| formula | symmetry | case | experiment | theory | result |
|---|---|---|---|---|---|
| BiMoSbO6 | Pca2_1 | - | - | DFT-HSE06 | calculated minimum direct band gap 2.85 eV; calculated band gap with SOC 2.72 eV |
| Y4SiSb2Br | I4/mmm | compare: mixture | - | BEEF-vdW | formation energy calculated with the BEEF-vdW functional -1.066 eV atom⁻¹; BEEF-vdW ensemble spread in E_form 0.172 eV atom⁻¹; spread of ΔE = E − E(competing-phase mixture) 21 meV per atom; share of ensemble functionals that energetically favor it over the mixture of competing phases 0.0 % |
| SmNbO4 | P2/c | - | - | DFT-r2SCAN | cell volume per atom 13 Å³ per atom |
| LiGaO2 | I4_1/amd | - | LiGaO2 (orthorhombic, Pna21): density = 4.17 g/cm³ (single crystal) | DFT-r2SCAN | density 5.20 g cm⁻³ |
| Cu2ZrCl6 | P-3 | - | - | r2SCAN+rVV10 | total magnetic moment per atom 0.0 Bohr magnetons per atom |
| LiSnBi | F-43m | - | - | DFT-r2SCAN | calculated band-gap energy 0.0 eV |
| La4Ru3 | I-43d | - | - | DFT-r2SCAN | enthalpy of formation -0.1 eV atom⁻¹ |
| Ir2ZrSi | P63/mmc | element: Zr | - | r2SCAN, with a core hole | average Zr 3d5/2 core-electron binding energy (CEBE) in the core-hole approach 178.94 eV; ΔE_B of Zr 3d5/2 (max − min over sites) 0.00 eV |